Calculated properties

Task: estimate the a fit to the RPA's screening (on r2SCAN's bands) result for ordered W0.5Mo0.5Se2 in #187.
Answer: range-separation parameter 1.34 Å⁻¹

Task: estimate the DFT-PBEsol result for YZr6NbN8 in Fm-3m.
Answer: mass per unit volume 7.38 g/cm^3, decomposition energy (negative if stable) 24 meV per atom and density of states at the Fermi energy 0.33 per eV per atom